Calculated properties

When monoclinic InAuS3 in Cc (under biaxial strain of +0.75% in the (001) plane) is calculated with PET-OMAD-S (machine-learned potential), the strain-induced change in total energy is 0.353 meV/atom and the mean biaxial stress (tension positive) is 0.320 GPa.
When Ta2O5 in Pbam (-3% biaxial strain in the (001) plane) is calculated with PBEsol, the strain-induced change in total energy is 8.644 meV/atom and the mean biaxial stress (tension positive) is -2.621 GPa.
We ran PBEsol on cubic BaTiO3 ((110)-plane biaxial strain: +3%, cell clamped out of plane) and found that its strain-induced change in total energy is 27.82 meV/atom and its mean biaxial stress (tension positive) is 11.23 GPa.
We ran SevenNet-0 (machine-learned potential) on TaNbN2 in P-62m (+4.5% shear strain between [1-100] and [0001]) and found that its strain-induced change in total energy is 10.06 meV/atom and its shear stress component is 6.421 GPa.
We ran PBEsol on hexagonal LaRh3Ga2 in P6/mmm (under biaxial strain of -2% in the (0001) plane) (remark: doubtful) and found that its strain-induced change in total energy is 10.26 meV/atom.
When a sheet of Zr2Se3S (-1.5% biaxial strain in its plane) is calculated with LDA, the strain-induced change in total energy is 5.105 meV/atom and the mean normal membrane stress (tension positive) is -1.436 N/m.
We ran PET-OMat-S (machine-learned potential) on tetragonal NbNO in I41md (+2% [110] uniaxial strain, lateral dimensions fixed) and found that its strain-induced change in total energy is 5.024 meV/atom and its uniaxial normal stress (compression negative) is 5.902 GPa.
We ran PBEsol on Ba2ZrTiS6 in P-3m1 (-3.6% biaxial strain in the (11-20) plane) and found that its strain-induced change in total energy is 19.52 meV/atom and its mean biaxial stress (tension positive) is -3.740 GPa.
When hexagonal YScO3 in P63/mmc (+1.6% [1-100] uniaxial strain, lateral dimensions fixed) is calculated with MACE-MPA-0 (machine-learned potential), the strain-induced change in total energy is 2.408 meV/atom and the uniaxial normal stress (compression negative) is 3.467 GPa.
When orthorhombic W3MoS8 in Pmm2 (under biaxial strain of -3.6% in the (010) plane) is calculated with PBE+D3(BJ), the strain-induced change in total energy is 46.11 meV/atom and the mean biaxial stress (tension positive) is -12.32 GPa.
We ran CHGNet 0.3.0 (machine-learned potential) on tetragonal Ti2Rh3Co3 in P-4m2 (under biaxial strain of +1% in the (001) plane) and found that its strain-induced change in total energy is 0.735 meV/atom and its mean biaxial stress (tension positive) is 0.918 GPa.
When Th2Sn3Bi3 in R-3m (-1.5% uniaxial strain along [0001]) is calculated with PBEsol, the strain-induced change in total energy is 1.753 meV/atom and the uniaxial normal stress (compression negative) is -1.451 GPa.